Computed values

We ran r2SCAN with HSE06 band edges on O vacancy in SrY2O4 [Pnma] (site 4c at 0.49 0.25 0.28, in the growth that favours it most) (remark: further charges may be stable) and found that its formation energy at the VBM for charge state +2 is -6.17 eV, its formation energy at the VBM for charge state +1 is -3.16 eV and its formation energy at the VBM for charge state 0 is 1.13 eV. We ran r2SCAN with HSE06 band edges on C on As's site in MgAs2 [I4122] and found that its free-to-bound emission linewidth at 300 K (electron capture in charge state 0) is 0.33 eV. We ran DFT-r2SCAN on the (101) surface of Fe3Co4Ge [P4/mmm] (ending in FeGe over 2 Co) and found that its E_vac − E_F is 4.30 eV. We ran r2SCAN with HSE06 band edges on Zr substituting for Bi in epsilon-Bi2O3 and found that its (0/1+) CTL above the VBM is 3.26 eV and its (0/1+) CTL below the CBM is 0.01 eV. We ran r2SCAN with HSE06 band edges on Sn substituting for Sb in Ir3MgSb3Ta2 [Cc] (4a site at x = 0.25, y = 0.25, z = 0.26, growth conditions giving the lowest defect formation energy) and found that its formation energy (E_F = E_g/2) is -0.27 eV. We ran DFT-HSE06 on a Ga-site vacancy in wurtzite GaN and found that its (3-/2-) CTL above the VBM is 2.22 eV and its (3-/2-) CTL below the CBM is 0.98 eV. When an ordered In0.5Al0.5P(100) slab [P-4m2] (outermost layer AlP, subsurface InP, from the bulk band edges) is calculated with DFT-HSE06, the conduction band minimum below the vacuum level is 3.65 eV. When an Ir2La3(10-11) slab [R-3] (outermost layer Ir, subsurface La and La) is calculated with DFT-r2SCAN, the scalar surface stress ½ Tr f (positive if tensile) is 0.2 N/m. When a Cu2Y(001) slab [Imma] (outermost layer 2 Cu, subsurface Y) is calculated with DFT-r2SCAN, the E_surf is 1.43 J/m². We ran r2SCAN+U on a random alloy of Ni0.125Mg0.875WO4 [P2/c] and found that its heat of mixing is 0.2 meV per atom, its interaction parameter of mixing Ω_mix is 0.013 eV per shared site, its total spin moment per atom is 0.00 μ_B/atom, its mass per unit volume is 7.02 g/cm^3 and its relative volume deviation from Vegard's law is 0.0 %. We ran DFT-r2SCAN on an AsNbSi(100) slab [P4/nmm] (outermost layer a half-occupied layer of AsNbSi, subsurface AsNbSi) and found that its vertical relaxation of surface silicon (negative towards the centre of the slab) is -0.05 angstrom, its vertical relaxation of surface niobium (negative towards the centre of the slab) is -0.20 angstrom and its vertical relaxation of surface arsenic (negative towards the centre of the slab) is -0.11 angstrom. We ran r2SCAN+rVV10 with HSE06 band edges on H vacancy in C10H8Dy2N4O14S [C2/c] (site 8f at 0.22 0.41 0.74) (remark: further charges may be stable) and found that its number of unpaired electrons (q = 0) is 1 and its number of unpaired electrons (q = -1) is 0.00. When C substituting for N in ordered In0.5Ga0.5N [I-42d] (μ_i fixed by the host's decomposition phases) is calculated with r2SCAN with HSE06 band edges, the formation energy (E_F = E_g/2) is 3.22 eV. We ran DFT-r2SCAN on the (001) surface of Sc2V3Si4 [P41212] (ending in half a plane of V over Sc) and found that its scalar surface stress ½ Tr f (positive if tensile) is 1.0 N/m. We ran r2SCAN+rVV10 on the (001) surface of C5H9Cl5MoNO2 [P21] (ending in Cl (out of HCl) over H (out of HCl) and C) and found that its on-site magnetic moment μ of the outermost Mo atoms is 0.37 μB. When a cubic O3RuSr(210) slab [Pm-3m] (outermost layer O (out of RuO2), subsurface SrO and, on the other side, outermost layer RuO (out of RuO2), subsurface SrO) is calculated with DFT-r2SCAN, the surface energy averaged over both terminations is 1.26 J/m² and the directionally averaged mean tensile surface stress f is 0.3 N/m.